Calculations on YSc₂ intermetallic in R-3m, no. 166 with HSE06 hybrid DFT yield a calculated band gap of 0.0 eV.